Simulation summary

We ran r²SCAN+rVV10 on AgHg5O6 (P-1) and found that its ΔEf is -0.4 eV/atom.
We ran r²SCAN on Ti8Si2C3N3 (P-3m1) and found that its absorption cross section per particle volume (C_abs/V) for a small sphere immersed in water, 400 to 700 nm is 17 μm²/μm³ and its absorption cross section per particle volume (C_abs/V) for a small sphere immersed in water, 700 to 1350 nm is 4.5 μm²/μm³.
When YBiO4 (P2/c) is calculated with r²SCAN, the bandgap (r2SCAN, SOC not included) is 1.18 eV.
We ran r²SCAN on Hf4TlInC2 (P-6m2) and found that its density of states at the Fermi energy including spin-orbit interaction is 0.23 per eV per atom.
We ran r²SCAN on La2Pd4AgGe3 (P-4m2) and found that its mean atomic volume is 20 Å^3/atom.
When AgTa2O6 (P4/mmm) is calculated with r²SCAN, the ΔEf is -2.3 eV/atom.
We ran r²SCAN+U on MgV2O2F6 (P1) and found that its mean atomic volume is 14 Å^3/atom.
When NaSrPt6B2 (P6/mmm) is calculated with r²SCAN, the ħω_p is 5.33 eV, the RMS Fermi velocity is 7.99 ×10⁵ m/s, the resistivity–mean free path product (ρλ) is 14.8 ×10⁻¹⁶ Ω m², the smallest intraband plasma frequency is 4.37 eV, the maximum Drude plasma frequency is 6.86 eV and the figure of merit ρλ along the optimal transport axis is 9.40 ×10⁻¹⁶ Ω m².